1. Li3AgCl4 (space group R3m): HSE06 hybrid DFT formation energy from the elements -1.60 eV/atom